Calculated properties

When cubic LaFeO3 (space group Pm-3m) is calculated with PBEsol (remark: doubtful), the energy relative to the P4/mbm structure is 5.180 meV/atom.